Calculated properties

We ran PBEsol on the CsCl-type RuAl Σ3 (111)[1-10] symmetric tilt boundary with Zn replacing Ru (1.62 solute atoms per nm²) (remark: not checked against measurements) and found that its E_seg at the most stable site vs. the same site type in bulk RuAl (negative if bound) is -0.22 eV.